Calculated properties

- AgCuBi (I4/mmm, No. 139), -2.4% axial strain in the [100] direction: PET-MAD-S 1.6 (machine-learned potential) mean atomic volume 20 Å³/atom
- Mn3Pb (P63/mmc, No. 194), at 2 GPa: LDA DOS within ~0.2 eV of EF 1.150 states/eV per atom, DOS spin polarization near EF -27.15 %, maximum spin magnetic moment on a single atom 3.175 μB